Calculated properties

[r2SCAN] CsBH4, (001) film, about 14 Å thick (on the ordered crystal's own axes), with Cl for the outermost H: E_vac − E_CBM = 2.91 eV
[EV93] Sc2S2Te (010) surface (space group Immm), 10.1 Å slab: E_vac − E_CBM = 3.72 eV